a free-standing (001) film of 6 cation layers cut from monoclinic (P21/c) ZrO2, with 1 × (O replaced by 2 F) on each face per 27 Å² cell; HSE06 on r²SCAN+rVV10 geometries (remark: this method missed its lab check; the k-mesh can miss a band edge); bulk-referenced ionization potential (average of the two surfaces): 8.45 eV
isolated slab with 8 metal-atom layers built from bulk P21/c Hf0.5Zr0.5O2 in the (110) orientation, layer-by-layer Hf/Zr alternation, 1 O-to-NH substitution(s) per surface in a 38 Å² cell; one-shot HSE06 on r²SCAN+rVV10 orbitals and geometries (remark: this method missed its lab check; sensitive to the arrangement of H; the k-mesh can miss a band edge); ionisation potential from the bulk valence band maximum at the higher-vacuum-level face: 6.62 eV; ionization energy (IE) from the bulk VBM to the lower of the two faces' vacuum levels: 6.57 eV
isolated slab with 8 metal-atom layers built from bulk ferroelectric Pca21 HfO2 in the (011) orientation, polar c direction, ε_∥ = -3% (biaxial), each 35 Å² cell carrying 1 extra OH⁻ on its positive surface and 1 extra H⁺ on its negative surface; r²SCAN+rVV10 (remark: not checked against measurements; it may have no barrier to the lower form; sensitive to the arrangement of H; only metastable; the k-mesh can miss a band edge); ionization potential E_vac − E_VBM at the positively polarized surface: 6.81 eV; IE of the P⁻ face: 6.13 eV; electron affinity (positive polarization face): 2.48 eV; electron affinity (negative polarization face): 1.80 eV; calculated band gap E_g (counting any surface states): 4.33 eV
unsupported w-ZnO(11-20) film (P6_3mc, 10 cation layers), biaxial strain ε = +2%, bare surfaces; r²SCAN+rVV10 (remark: not checked against measurements; the k-mesh can miss a band edge); VBM depth below the mean vacuum level of the two faces: 6.27 eV; χ (mean of both faces): 4.88 eV; calculated band gap E_g (counting any surface states): 1.40 eV